| Compound | Space group | Method | Volume [Å3/atom] |
|---|---|---|---|
| Hg₂STe | P3m1, #156 | PBE | 32 |